Task: estimate the PBE result for Ti₃Mo₅N₈ (space group Pmm2, #25) (+1.5% uniaxial strain along [001]).
Answer: average volume per atom 10.0 Å^3/atom

Task: estimate the PBE result for Ti₃AlSi (space group Pm3̄m, #221).
Answer: average volume per atom 19.4 Å^3/atom